Computed values

wurtzite InN (P63mc), (10-10) surface, 9.3 Å film | revPBE+D3(BJ) | calculated min. direct gap: 0.488 eV [expt.: bulk InN (P63mc): band gap = 0.7 eV (300 K, direct)]
trigonal GaAlNP(11-20) surface (#156), film thickness 6.9 Å | MS2 | electron affinity (EA): 3.5 eV
monoclinic LuYO₃ (#10) | PBE0@PBE | calculated band-gap energy: 6.7 eV
monoclinic Sc₃In₂N₅ (#12), neutral N interstitial, pure-element reservoirs, 30-atom supercell | PW91 (remark: doubtful: it includes the strain energy of another functional's geometry) | formation enthalpy: 3.6 eV
tetragonal Sr₂HfZrO₆(1 0 0) surface (#87), film thickness 5.7 Å | PW91 | electron affinity (EA): 0.9 eV
Al3GaP4 (Cm), (010) surface, 7.7 Å film | DFT (PBEsol) | mean nearest-neighbour (NN) spacing: 2.324 Å | separation of the film's two opposite outermost atomic planes: 6.184 Å | closest atom–atom distance: 2.295 Å
orthorhombic In₂PBr (#31) | PET-OMat-S+D3(BJ) (machine-learned potential) | V/N: 29 Å3/atom
monoclinic SnSi₂Ge₃ (#8), C at the Ge position (next to 2 Si and 2 Sn), 1-in-15 doping, with +2.4% equibiaxial strain parallel to (001) | DFT (PBEsol) | calculated electronic gap between occupied and empty levels: 0.018 eV